* ScInN$_{2}$ in P3m1, No. 156, lattice parameters set to ScGaN$_{2}$ values: PBEsol (remark: without LO-TO splitting) maximum zone-center phonon frequency (no LO-TO splitting) 664 cm-1
* Ag$_{2}$CuSn in P3m1, No. 156: PET-OMat-S (machine-learned potential) (remark: without LO-TO splitting) maximum zone-center phonon frequency (no LO-TO splitting) 180 cm-1
* Zn4KAs3 in P4/mmm: PET-OMAD-S (machine-learned potential) (remark: without LO-TO splitting) maximum zone-center phonon frequency (no LO-TO splitting) 225 cm-1
* CsYOS in Pmm2, No. 25: MACE-MPA-0 (machine-learned potential) (remark: without LO-TO splitting) maximum zone-center phonon frequency (no LO-TO splitting) 378 cm-1